Calculated properties

With TASK, we obtain for a Si vacancy near the interface of SiO2 on relaxed Si0.25Ge0.75(001) (8.0 Å into the Si0.25Ge0.75 from interface 1, at a site bonded to 3 Ge + 1 Si) (remark: one site in one model; includes a wider rearrangement of the stack; not converged with the cell's size; the same calculation in HSE06 missed its lab check) an effective electron correlation energy, U_eff, of the defect in charge state -1 of 0.34 eV, an effective electron correlation energy, U_eff, of the defect in charge state -2 of 0.40 eV and an effective electron correlation energy, U_eff, of the defect in charge state -3 of 0.38 eV.
Calculations on a germanium vacancy close to the Ge(001)/GeO<sub>2</sub> interface (depth 8.4 Å in Ge (interface 2), site coordinated by 4 Ge) with TASK (remark: one site in one model; not converged with the cell's size; the same calculation in HSE06 missed its lab check) yield an effective electron correlation energy, U_eff, of the defect in charge state 0 of 0.38 eV, an effective electron correlation energy, U_eff, of the defect in charge state -1 of 0.20 eV, an effective electron correlation energy, U_eff, of the defect in charge state -2 of 0.41 eV and an effective electron correlation energy, U_eff, of the defect in charge state -3 of 0.32 eV.
With TASK, we obtain for an O vacancy near the interface of HfO2/SiO2 on Si(001) (0.1 Å into the amorphous HfO2 from interface 3, the second interface of SiO2 with HfO2, at a site bonded to 2 Hf + 1 Si) (remark: one site in one model; a lower structure may be missing; the same calculation in HSE06 missed its lab check) an effective electron correlation energy, U_eff, of the defect in charge state +1 of -2.12 eV.
Calculations on Ga on Si's site near the interface of Si3N4 on the polar faces of Al0.25Ga0.75N (1.7 Å into the amorphous Si3N4 from interface 1, the metal face, (0001), of Al0.25Ga0.75N against Si3N4, at a site bonded to 4 N) with TASK (remark: one site in one model; involves a charge at which the stack's own anions bond to each other; the same calculation in HSE06 missed its lab check) yield an effective electron correlation energy, U_eff, of the defect in charge state 0 of 0.73 eV.
Calculations on near-interface nitrogen vacancy in a-Al<sub>2</sub>O<sub>3</sub>/a-Si<sub>3</sub>N<sub>4</sub> (a-Si<sub>3</sub>N<sub>4</sub> side, 4.1 Å from interface 2, site with 2 Si nearest neighbors) with HSE06 hybrid DFT (remark: one site in one model; this method missed its lab check) yield an effective electron correlation energy, U_eff, of the defect in charge state 0 of 0.05 eV.
With HSE06 hybrid DFT, we obtain for H_i near the SiO<sub>2</sub>/Si<sub>0.75</sub>Ge<sub>0.25</sub>(110) interface, Si<sub>0.75</sub>Ge<sub>0.25</sub> strained to Si (depth 0.2 Å in Si<sub>0.75</sub>Ge<sub>0.25</sub> (interface 1), 1-fold Si coordination for q = +1, 1-fold for q = -1) (remark: one site in one model; its rebonding leaves an atom further out short of a bond; its depth differs with its charge; this method missed its lab check) an effective electron correlation energy, U_eff, of the defect in charge state 0 of -0.72 eV.
With TASK, we obtain for interstitial H near the interface of pseudomorphic Ge on Si(001) (depth 5.8 Å in Ge (interface 1), bonded to 2 Ge in charge state +1 and to 1 Ge in charge state -1) (remark: one site in one model; a charge may be bound only by the small cell; the same calculation in HSE06 missed its lab check) an effective electron correlation energy, U_eff, of the defect in charge state 0 of -0.43 eV.
Calculations on interstitial-type H defect near the boundary of non-crystalline La<sub>2</sub>O<sub>3</sub> on non-crystalline SiO<sub>2</sub> (4.2 Å from interface 1 in a-SiO<sub>2</sub>, bonded to 1 O for q = +1 and to 1 Si for q = -1) with HISS (remark: one site in one model; not converged with the cell's size; its depth differs with its charge; the same calculation in HSE06 missed its lab check) yield an effective electron correlation energy, U_eff, of the defect in charge state 0 of -2.34 eV.
With HISS, we obtain for interstitial-type O defect near the boundary of non-crystalline Al<sub>2</sub>O<sub>3</sub> on non-crystalline In<sub>3</sub>GaZn<sub>2</sub>O<sub>8</sub> (in a-Al<sub>2</sub>O<sub>3</sub> 2.2 Å from interface 1, nearest neighbours 1 Al + 1 In + 1 O when q = +2, 2 Al + 1 In when q = -2) (remark: one site in one model; the same calculation in HSE06 missed its lab check) an effective electron correlation energy, U_eff, of the defect in charge state +1 of 1.17 eV.
Calculations on a near-interface Si vacancy, Hf<sub>0.5</sub>Zr<sub>0.5</sub>O<sub>2</sub>/SiO<sub>2</sub> on (001) Si (4-fold Si-coordinated site in Si, 7.2 Å away from interface 1, where the upper Si(001) face meets SiO<sub>2</sub>) with HSE06 hybrid DFT (remark: one site in one model; a nearby site is lower; a lower state of another sort isn't counted; this method missed its lab check) yield an effective electron correlation energy, U_eff, of the defect in charge state +1 of 0.36 eV.
With r2SCAN meta-GGA, we obtain for interstitial-type O defect near the boundary of non-crystalline ZrO<sub>2</sub> on non-crystalline Al<sub>2</sub>O<sub>3</sub> (5.3 Å into amorphous ZrO<sub>2</sub> from interface 1, bonded to 1 O + 2 Zr at charge +2 and to 3 Zr at charge -2) (remark: one site in one model; the defect moves or rebonds away from this site; the same calculation in HSE06 missed its lab check) an effective electron correlation energy, U_eff, of the defect in charge state +1 of 0.61 eV.
With r2SCAN meta-GGA, we obtain for the Si-site vacancy in the interface region of SiO<sub>2</sub> on a 4H-SiC(11-20) substrate (3-C, 1-O bonded site in 4H-SiC, 0.7 Å from interface 1) (remark: one site in one model; the defect moves or rebonds away from this site; includes a wider rearrangement of the stack; its rebonding leaves an atom further out short of a bond; the same calculation in HSE06 missed its lab check) an effective electron correlation energy, U_eff, of the defect in charge state 0 of -0.02 eV, an effective electron correlation energy, U_eff, of the defect in charge state -1 of 0.20 eV and an effective electron correlation energy, U_eff, of the defect in charge state -2 of 0.14 eV.